Crystal	Space group	Theory	Remark	top zone-centre optical mode [1/cm]
PtCu$_3$ intermetallic	P6$_3$/mmc	DFT-r2SCAN	without LO-TO splitting	239
BaSrSb2O4Cl2	Amm2	DFT-HSE06	without LO-TO splitting	617
lanthanum aluminum sulfide (La$_3$AlS)	Pm$\bar{3}$m	DFT (LDA)	without LO-TO splitting	382
In2AlNSb2	P3m1	DFT-HSE06	without LO-TO splitting	696